Within DFT-PBEsol, a (001)-oriented Ni3 Sb2 Sn2 surface [#12] (10.1 Å film) is found to have a vacuum work function of 4.24 eV.